IrLiCs2Br6 (P-3m1, no. 164), (11-20)-oriented surface, d_slab = 11.2 Å; DFT (LDA); valence band maximum below the vacuum level: 5.25 eV
GeAs2, ultrathin sheet; DFT-PBEsol; valence band maximum below the vacuum level: 5.03 eV
Al3InP3As (Cm, no. 8), (010)-oriented surface, d_slab = 9.9 Å; mTASK; valence band maximum below the vacuum level: 5.84 eV
CsIF (I4/mmm), (110) surface, 12.3 Å film; mBEEF; valence band maximum below the vacuum level: 5.70 eV
CdCa2Sb2 (Pnma, no. 62), (010)-oriented surface, d_slab = 9.2 Å; DFT-HSE06; valence band maximum below the vacuum level: 4.33 eV
FrLi2As, (010) film, about 14 Å thick (on the ordered crystal's own axes); HSEsol; valence band maximum below the vacuum level: 3.01 eV
GaInSb2 (I-42d, no. 122), (110)-oriented surface, d_slab = 11.2 Å; DFT-HSE06; valence band maximum below the vacuum level: 4.86 eV
KCsO (C2/m, no. 12), (001)-oriented surface, d_slab = 20.3 Å; DFT-r2SCAN; valence band maximum below the vacuum level: 1.76 eV
Sn2S3Se (Cm, no. 8), ultrathin sheet, thickness of 2 layers; DFT-r2SCAN (remark: doubtful); valence band maximum below the vacuum level: 6.77 eV
ThOI2 (R3m, no. 160), ultrathin sheet, 1 layer thick; HSE12; valence band maximum below the vacuum level: 6.62 eV
FeF2 (C2/m, no. 12), (110)-oriented surface, d_slab = 6.5 Å; WC (remark: not the ground state); valence band maximum below the vacuum level: 4.54 eV
Sb2SSe2 (R-3m, no. 166), ultrathin sheet, 1 layer thick; TASK; valence band maximum below the vacuum level: 5.47 eV
CaSb2F12, neutral vacant F site (Va(F)) (site 5 of 6) in a sheet, 30 atoms per supercell; DFT-r2SCAN (remark: doubtful); valence band maximum below the vacuum level: 8.16 eV
Ga2InTe2Se (Cm, no. 8), ultrathin sheet, thickness of 2 layers; optB88-vdW; valence band maximum below the vacuum level: 5.04 eV
CdBr2, sheet; DFT-r2SCAN; valence band maximum below the vacuum level: 7.63 eV
Cd4MgSe5 (Cm, no. 8), (010)-oriented surface, d_slab = 8.6 Å; vdW-DF-cx; valence band maximum below the vacuum level: 5.87 eV
HgCdBeS3 (P3m1, no. 156), (11-20)-oriented surface, d_slab = 3.9 Å; DFT-HSE06; valence band maximum below the vacuum level: 6.71 eV
Al2Se3 (P3m1, no. 156), ultrathin sheet, 1 layer thick; HLE17 (remark: doubtful); valence band maximum below the vacuum level: 8.09 eV
SnGeBi2Se5 (Cm, no. 8), (010)-oriented surface, d_slab = 5.8 Å; optB86b-vdW; valence band maximum below the vacuum level: 4.92 eV
InSbSeTe2 (R-3m, no. 166), ultrathin sheet, thickness of 2 layers; HSEsol; valence band maximum below the vacuum level: 5.06 eV
Sb2SSeTe, sheet; DFT-r2SCAN (remark: doubtful: the cell's symmetry or starting geometry may have kept it from a lower structure); valence band maximum below the vacuum level: 5.68 eV
AgYS2 (P-421m, no. 113), (001)-oriented surface, d_slab = 16.3 Å; optB86b-vdW; valence band maximum below the vacuum level: 5.36 eV
Mg2Si (Fm-3m), (111) surface, 3.7 Å film; r2SCAN+rVV10; valence band maximum below the vacuum level: 3.65 eV
ZrTeSe4 (P2/m), sheet, 2 layers; mTASK; valence band maximum below the vacuum level: 5.65 eV